Compound	Space group	Case	Theory	Result
MgMoF6	C2/m, #12	two-dimensional (2D) nanosheet, 1L nanosheet	HSE06+D3	electron affinity 5.46 eV
LaY4P5	Immm, #71	-	SevenNet-0 (machine-learned potential)	energy of formation -1.62 eV/atom